Relaxed structures from a DFT study of Be on Al's site at the Al core of the 30° Shockley partial in AlAs (F-43m)

They can include metastable forms and reference structures, such as a clean host or a free molecule. Learned potentials proposed many of the starting structures, and made any amorphous part.

The defect in the dipole's cell (Al287As288Be, charge -1), relaxed in r2SCAN:
576
Lattice="21.4726 -19.6914 0.9582 20.3661 19.6914 -0.876 0 0 16.0645" pbc="T T T"
As 12.514 9.415 -0.374
Al 14.848 10.229 -0.254
Al 28.78 10.265 -0.312
As 17.217 6.141 -0.203
As 24.193 6.14 -0.167
Al 19.539 6.954 -0.169
Al 26.501 6.968 -0.225
As 19.517 9.414 -0.186
As 26.474 9.421 -0.231
Al 21.838 10.234 -0.18
As 14.872 12.697 -0.233
Al 17.207 13.51 -0.156
Al 24.164 13.52 -0.178
As 21.952 2.859 -0.084
Al 17.273 3.68 -0.135
Al 24.257 3.684 -0.108
As 21.844 12.691 -0.148
As 17.264 15.972 -0.069
As 24.198 15.974 -0.103
Al 15.121 0.402 0.014
Al 22.082 0.403 0.044
Al 19.603 16.804 -0.041
As 12.843 -0.424 0.075
Al 12.951 -2.875 0.244
Al 26.924 -2.863 0.24
As 29.343 -6.959 0.387
Al 10.718 -6.165 0.424
As 10.68 -3.736 0.397
As 31.687 -3.603 0.377
Al 31.667 -6.092 0.479
As 8.408 -6.988 0.593
Al 6.147 -2.864 0.722
Al 34.034 -2.812 0.79
As 6.238 -0.41 0.891
Al 3.977 0.42 0.938
As 34.149 -0.352 1.123
As 41.235 -0.424 1.085
Al 38.947 0.414 1.131
As 4.245 2.876 1.208
Al 6.624 3.642 1.292
Al 34.544 3.755 1.442
As 6.663 6.12 1.383
As 34.589 6.198 1.496
Be 32.261 0.687 1.571
As 32.282 2.879 1.645
Al 9.007 6.914 1.555
Al 11.345 10.254 1.612
As 11.433 2.806 1.681
As 13.706 6.132 1.712
Al 29.964 7.015 1.661
As 29.945 9.458 1.678
Al 13.743 3.664 1.788
Al 27.71 3.707 1.825
As 20.709 6.135 1.846
As 27.667 6.161 1.778
Al 16.033 6.951 1.791
Al 23.023 6.956 1.837
As 16.022 9.416 1.765
As 22.996 9.411 1.825
Al 18.35 10.23 1.819
Al 25.31 10.235 1.785
As 25.305 12.686 1.816
As 9.459 -0.544 1.867
As 18.457 2.862 1.894
As 25.422 2.861 1.905
Al 20.771 3.678 1.908
As 18.368 12.692 1.851
Al 20.695 13.515 1.87
Al 23.078 16.812 1.931
Al 18.581 0.406 2.039
Al 25.587 0.406 2.028
As 20.748 15.974 1.954
As 16.273 -0.41 2.062
As 23.282 -0.42 2.053
As 30.359 -0.331 2.054
Al 11.633 0.357 2.076
As 18.757 -16.815 2.198
Al 21.079 -15.986 2.169
As 21.148 -13.524 2.246
Al 21.145 -6.147 2.248
As 21.09 -3.689 2.179
Al 16.41 -2.864 2.189
Al 23.405 -2.876 2.188
Al 16.534 -12.685 2.295
Al 23.477 -12.707 2.26
As 16.536 -10.233 2.32
As 23.5 -10.242 2.284
Al 18.85 -9.417 2.279
Al 25.832 -9.434 2.332
As 18.829 -6.961 2.259
As 25.83 -6.964 2.301
Al 14.168 -6.137 2.326
As 14.109 -3.685 2.267
As 28.139 -3.663 2.281
Al 30.464 -2.79 2.323
Al 11.888 -9.404 2.438
As 11.859 -6.953 2.446
Al 28.159 -6.137 2.371
Al 9.539 -2.859 2.422
As 30.497 -10.289 2.472
As 32.835 -6.951 2.517
Al 7.249 -6.176 2.619
Al 35.175 -6.155 2.718
As 7.26 -3.741 2.693
As 35.219 -3.681 2.793
Al 37.576 -2.883 2.897
Al 7.533 0.378 2.91
As 2.857 -0.415 2.966
Al 0.564 0.415 3.025
As 37.726 -0.418 3.101
Al 35.44 0.452 3.102
As 7.797 2.827 3.323
As 35.668 2.894 3.421
Al 33.436 7.009 3.516
Al 10.171 3.574 3.612
Al 31.116 3.769 3.612
As 10.18 6.069 3.599
As 12.513 9.412 3.644
As 31.123 6.208 3.653
Al 12.506 6.929 3.696
Al 28.782 10.26 3.699
As 14.946 2.852 3.832
As 28.856 2.893 3.844
As 17.213 6.134 3.814
As 24.192 6.14 3.844
Al 19.536 6.95 3.848
Al 26.498 6.973 3.788
As 19.516 9.41 3.83
As 26.473 9.424 3.784
Al 14.844 10.234 3.76
Al 21.838 10.232 3.837
As 14.865 12.707 3.78
Al 24.168 13.517 3.841
As 21.949 2.858 3.925
Al 17.269 3.672 3.884
Al 24.251 3.685 3.902
As 21.848 12.691 3.87
Al 17.203 13.513 3.857
As 17.255 15.978 3.943
As 24.21 15.976 3.922
As 19.791 -0.418 4.04
Al 22.09 0.403 4.035
Al 29.035 0.447 3.964
Al 19.595 16.806 3.97
As 26.752 -0.419 4.062
Al 15.083 0.397 4.067
As 22.225 -16.813 4.168
Al 17.619 -15.98 4.218
Al 24.566 -15.994 4.18
As 17.602 -3.692 4.19
As 24.593 -3.695 4.217
Al 19.907 -2.873 4.17
As 12.77 -0.425 4.165
As 17.674 -13.52 4.291
As 24.632 -13.529 4.269
Al 19.994 -12.701 4.259
Al 26.973 -12.729 4.337
As 20.009 -10.241 4.284
Al 15.373 -9.419 4.334
Al 22.332 -9.426 4.288
As 15.349 -6.968 4.315
As 22.317 -6.966 4.264
Al 24.642 -6.157 4.294
Al 17.657 -6.147 4.262
Al 12.943 -2.874 4.285
Al 26.915 -2.875 4.252
As 26.998 -10.256 4.354
As 13.063 -10.241 4.413
As 29.341 -6.959 4.406
As 31.686 -3.614 4.401
Al 29.332 -9.442 4.456
Al 10.697 -6.13 4.473
Al 31.669 -6.108 4.498
As 10.64 -3.668 4.481
As 8.401 -6.988 4.61
Al 6.171 -2.89 4.741
Al 34.044 -2.883 4.809
As 6.357 -0.43 4.927
Al 4.057 0.411 4.98
As 34.299 -0.415 5.135
As 41.194 -0.418 5.081
Al 38.896 0.42 5.131
As 4.254 2.873 5.23
Al 6.613 3.671 5.31
As 6.66 6.139 5.402
Al 34.59 3.77 5.461
As 34.589 6.209 5.512
Al 32.234 0.668 5.628
Al 9.006 6.921 5.572
Al 11.345 10.252 5.629
As 11.392 2.777 5.708
As 32.258 3.047 5.662
As 13.694 6.112 5.731
Al 29.954 7.008 5.674
As 29.944 9.449 5.687
Al 13.732 3.638 5.808
Al 27.69 3.711 5.847
As 27.657 6.16 5.792
Al 16.025 6.94 5.806
As 16.017 9.408 5.777
As 22.995 9.408 5.842
Al 18.347 10.225 5.833
Al 25.31 10.227 5.804
As 25.3 12.677 5.839
As 18.469 2.862 5.906
As 25.406 2.861 5.918
Al 20.78 3.678 5.924
As 20.712 6.135 5.862
Al 23.026 6.953 5.854
As 18.364 12.688 5.862
Al 20.691 13.512 5.884
Al 23.068 16.811 5.947
As 16.345 -0.424 6.04
Al 18.632 0.406 6.035
Al 25.545 0.407 6.039
As 20.741 15.972 5.963
As 23.252 -0.426 6.059
As 30.159 -0.418 6.058
As 18.743 -16.814 6.215
Al 21.072 -15.988 6.184
As 21.084 -3.693 6.191
Al 16.44 -2.878 6.194
Al 23.398 -2.881 6.202
Al 11.645 0.361 6.235
As 21.141 -13.526 6.261
Al 16.538 -12.681 6.312
Al 23.471 -12.71 6.277
As 16.534 -10.231 6.335
As 23.494 -10.246 6.301
Al 18.85 -9.418 6.294
As 18.826 -6.963 6.272
As 25.819 -6.974 6.32
Al 14.188 -6.169 6.331
Al 21.142 -6.15 6.263
As 14.148 -3.718 6.261
As 28.112 -3.685 6.303
Al 11.9 -9.453 6.432
Al 25.826 -9.442 6.353
As 11.89 -7.017 6.421
Al 28.147 -6.155 6.393
Al 30.447 -2.872 6.365
As 30.496 -10.286 6.49
As 32.835 -6.954 6.539
Al 7.246 -6.202 6.645
Al 9.55 -3.003 6.613
Al 35.174 -6.157 6.742
As 7.237 -3.763 6.74
As 35.213 -3.683 6.835
Al 37.572 -2.884 6.917
As 2.841 -0.415 6.955
Al 0.55 0.417 7.008
Al 7.359 0.408 7.043
As 37.717 -0.418 7.126
Al 35.432 0.451 7.24
As 9.552 -0.613 7.278
As 7.777 2.842 7.338
As 35.653 2.9 7.46
Al 33.434 7.004 7.546
Al 10.168 3.582 7.65
As 10.174 6.072 7.617
Al 31.083 3.798 7.709
As 31.109 6.23 7.673
Al 12.505 6.928 7.714
As 12.511 9.41 7.66
Al 28.778 10.24 7.716
As 14.971 2.853 7.843
As 17.219 6.141 7.828
Al 26.498 6.961 7.814
As 19.516 9.412 7.845
As 26.47 9.411 7.802
Al 14.845 10.226 7.775
As 14.869 12.696 7.794
As 21.953 2.856 7.945
As 28.834 2.889 7.855
Al 17.286 3.682 7.896
Al 24.255 3.681 7.929
As 24.191 6.135 7.864
Al 19.542 6.953 7.863
Al 21.837 10.23 7.854
As 21.839 12.688 7.887
Al 17.204 13.508 7.871
Al 24.158 13.511 7.862
As 24.18 15.966 7.941
Al 28.953 0.445 8.024
As 17.259 15.97 7.953
Al 19.595 16.804 7.983
As 12.997 -0.469 8.123
As 19.795 -0.417 8.065
As 26.685 -0.426 8.067
Al 15.241 0.405 8.052
Al 22.093 0.401 8.061
As 22.22 -16.813 8.182
Al 17.609 -15.979 8.24
Al 24.563 -15.995 8.201
As 17.609 -3.695 8.21
As 24.578 -3.701 8.234
Al 19.913 -2.873 8.189
As 17.668 -13.52 8.309
As 24.629 -13.531 8.284
Al 19.989 -12.702 8.276
As 20.004 -10.242 8.301
Al 22.327 -9.43 8.305
As 15.354 -6.975 8.336
As 22.31 -6.969 8.281
Al 24.633 -6.162 8.313
Al 17.661 -6.15 8.281
Al 13.017 -2.931 8.289
Al 26.896 -2.878 8.277
Al 26.971 -12.737 8.367
As 26.996 -10.263 8.376
As 13.062 -10.247 8.434
Al 15.373 -9.425 8.354
As 29.337 -6.965 8.426
As 31.688 -3.619 8.433
Al 29.33 -9.446 8.476
Al 10.755 -6.306 8.476
Al 31.667 -6.11 8.519
As 10.781 -3.901 8.484
As 8.41 -7.014 8.628
Al 6.124 -2.883 8.774
Al 34.042 -2.824 8.846
As 6.189 -0.424 9.009
Al 3.936 0.423 9.02
As 41.216 -0.421 9.079
Al 38.93 0.418 9.132
As 34.176 -0.366 9.201
As 4.237 2.876 9.255
Al 6.614 3.64 9.357
As 6.659 6.116 9.43
Al 34.539 3.763 9.504
As 34.586 6.205 9.539
Al 9.003 6.914 9.597
Al 11.344 10.25 9.647
As 11.445 2.803 9.708
As 32.231 3.026 9.674
As 13.709 6.131 9.743
Al 29.95 7.02 9.703
As 29.944 9.456 9.71
Al 13.765 3.664 9.82
As 27.662 6.149 9.816
Al 16.036 6.951 9.823
As 16.02 9.415 9.795
Al 25.315 10.232 9.821
As 9.617 -0.635 9.853
As 18.473 2.864 9.925
As 25.418 2.859 9.945
Al 20.784 3.68 9.944
Al 27.712 3.695 9.893
As 20.716 6.138 9.879
Al 23.03 6.955 9.873
As 22.999 9.411 9.858
Al 18.349 10.229 9.851
As 18.36 12.69 9.881
As 25.309 12.683 9.852
Al 20.686 13.511 9.903
As 30.07 -0.436 10.006
As 20.725 15.97 9.983
Al 23.048 16.807 9.969
As 16.366 -0.42 10.091
As 23.252 -0.425 10.091
Al 11.816 0.377 10.076
Al 18.65 0.41 10.072
Al 25.547 0.404 10.079
As 18.744 -16.814 10.227
Al 21.068 -15.986 10.199
As 21.082 -3.693 10.213
Al 16.458 -2.876 10.219
Al 23.396 -2.88 10.225
As 21.139 -13.525 10.276
Al 16.531 -12.683 10.334
Al 23.469 -12.711 10.294
As 23.49 -10.249 10.317
Al 18.848 -9.418 10.313
As 18.825 -6.963 10.294
As 25.81 -6.981 10.337
Al 21.14 -6.15 10.282
As 14.172 -3.723 10.299
As 28.091 -3.7 10.319
Al 32.2 0.675 10.344
As 16.533 -10.231 10.356
Al 25.821 -9.446 10.372
Al 14.199 -6.174 10.356
Al 28.136 -6.163 10.41
Al 9.6 -3.036 10.45
Al 30.409 -2.846 10.364
As 30.495 -10.291 10.508
Al 11.911 -9.474 10.473
As 11.912 -7.048 10.479
As 32.837 -6.957 10.555
Al 7.257 -6.189 10.658
As 7.267 -3.745 10.734
Al 35.179 -6.164 10.752
As 35.232 -3.698 10.832
Al 37.587 -2.886 10.93
As 2.772 -0.421 10.993
Al 7.562 0.315 11.002
Al 0.502 0.422 11.043
As 37.792 -0.429 11.125
Al 35.502 0.385 11.204
As 7.835 2.777 11.35
As 35.658 2.861 11.462
As 10.185 6.063 11.627
Al 33.436 7.009 11.573
Al 10.201 3.566 11.667
Al 31.142 3.833 11.727
As 31.107 6.261 11.702
Al 12.509 6.929 11.73
As 12.513 9.411 11.676
Al 28.784 10.253 11.739
As 17.221 6.141 11.845
Al 26.504 6.967 11.831
As 26.476 9.418 11.819
Al 14.845 10.231 11.793
As 14.865 12.7 11.815
As 14.968 2.859 11.861
As 28.892 2.862 11.88
Al 17.284 3.681 11.913
Al 24.259 3.681 11.949
As 24.196 6.138 11.882
Al 19.542 6.954 11.88
As 19.518 9.413 11.861
Al 21.839 10.233 11.869
As 21.844 12.69 11.9
Al 17.2 13.51 11.892
Al 24.163 13.517 11.873
As 24.197 15.971 11.946
As 21.956 2.859 11.966
As 17.252 15.971 11.98
Al 19.586 16.805 12.007
As 12.9 -0.441 12.131
As 19.805 -0.414 12.101
As 26.7 -0.424 12.111
Al 15.171 0.404 12.066
Al 22.103 0.404 12.096
Al 28.997 0.388 12.058
As 22.21 -16.81 12.2
Al 24.554 -15.99 12.224
As 17.614 -3.69 12.24
Al 19.917 -2.87 12.214
Al 17.597 -15.987 12.252
As 17.669 -13.525 12.326
As 24.626 -13.526 12.303
Al 19.987 -12.703 12.293
As 20.003 -10.242 12.32
Al 22.325 -9.429 12.322
As 22.308 -6.968 12.3
Al 24.632 -6.16 12.331
Al 17.664 -6.145 12.304
As 24.577 -3.701 12.255
Al 12.987 -2.899 12.288
Al 26.895 -2.875 12.297
Al 26.973 -12.74 12.387
As 26.999 -10.264 12.391
Al 15.378 -9.418 12.378
As 15.358 -6.968 12.366
As 29.344 -6.959 12.438
As 31.701 -3.595 12.426
As 13.072 -10.246 12.472
Al 29.332 -9.442 12.493
Al 10.738 -6.218 12.478
Al 31.67 -6.09 12.528
As 10.727 -3.79 12.466
As 8.414 -6.997 12.644
Al 6.146 -2.865 12.78
Al 34.081 -2.856 12.847
Al 32.285 0.67 12.944
As 6.23 -0.413 12.955
Al 3.966 0.416 12.994
As 41.193 -0.422 13.123
As 34.425 -0.445 13.248
Al 38.908 0.415 13.177
As 4.249 2.871 13.26
Al 6.64 3.607 13.359
As 6.669 6.095 13.435
Al 34.572 3.763 13.499
As 34.599 6.208 13.557
Al 9.007 6.909 13.605
As 9.449 -0.561 13.712
As 11.44 2.796 13.732
As 32.286 3.002 13.701
Al 29.957 7.019 13.733
As 29.945 9.459 13.736
Al 11.343 10.255 13.66
Al 13.75 3.66 13.839
As 13.708 6.129 13.76
As 27.667 6.15 13.831
Al 16.034 6.95 13.838
As 16.022 9.415 13.811
Al 25.314 10.238 13.835
As 18.468 2.865 13.943
Al 27.726 3.693 13.877
As 20.714 6.138 13.896
Al 23.029 6.957 13.888
As 23 9.413 13.874
Al 18.35 10.229 13.867
As 18.364 12.69 13.897
As 25.311 12.688 13.865
Al 20.69 13.513 13.917
As 25.428 2.861 13.961
Al 20.779 3.681 13.96
As 20.737 15.972 13.997
Al 23.063 16.81 13.976
As 16.326 -0.413 14.1
As 23.269 -0.419 14.126
As 30.296 -0.356 14.055
Al 11.634 0.338 14.093
Al 18.619 0.41 14.086
Al 25.572 0.406 14.114
As 18.739 -16.814 14.244
Al 21.063 -15.985 14.217
As 21.086 -3.688 14.238
Al 16.433 -2.868 14.235
Al 23.4 -2.876 14.246
As 21.141 -13.523 14.293
Al 16.539 -12.677 14.349
Al 23.469 -12.705 14.31
As 23.495 -10.242 14.333
Al 18.851 -9.413 14.333
As 18.827 -6.957 14.317
Al 21.143 -6.146 14.303
As 14.14 -3.698 14.311
As 28.127 -3.673 14.327
As 16.538 -10.225 14.378
Al 25.828 -9.436 14.384
As 25.824 -6.968 14.351
Al 14.184 -6.149 14.372
Al 28.152 -6.141 14.42
Al 9.552 -2.862 14.448
Al 30.451 -2.798 14.365
As 30.497 -10.294 14.521
Al 11.899 -9.436 14.487
As 11.888 -7 14.485
As 32.834 -6.951 14.568
Al 7.256 -6.17 14.671
As 7.266 -3.733 14.747
Al 35.176 -6.163 14.779
As 35.224 -3.699 14.872
Al 37.577 -2.883 14.957
As 2.804 -0.418 14.99
Al 7.588 0.313 15.004
Al 0.529 0.42 15.055
As 37.771 -0.424 15.188
Al 35.488 0.436 15.284
As 7.825 2.785 15.38
As 35.676 2.893 15.484
As 10.184 6.068 15.644
Al 33.434 7.02 15.579
Al 10.187 3.572 15.674
Al 31.151 3.754 15.739
As 31.129 6.202 15.715
Al 12.508 6.932 15.743
As 14.959 2.859 15.878
As 28.878 2.889 15.894
As 19.776 -0.413 16.117
As 26.804 -0.407 16.119
Al 29.117 0.446 16.067
As 22.218 -16.81 16.211
Al 24.562 -15.991 16.227
Al 19.901 -2.869 16.23
Al 17.616 -15.979 16.274
As 17.678 -13.519 16.342
As 24.631 -13.527 16.314
Al 19.995 -12.699 16.311
As 20.012 -10.238 16.336
Al 22.333 -9.423 16.338
As 22.321 -6.962 16.315
Al 17.653 -6.139 16.321
Al 24.646 -6.15 16.344
As 17.594 -3.684 16.257
As 24.601 -3.688 16.268
Al 26.978 -12.741 16.386
As 27.001 -10.264 16.401
Al 15.369 -9.408 16.392
As 15.342 -6.956 16.381
As 13.057 -10.224 16.486
Al 29.333 -9.443 16.505
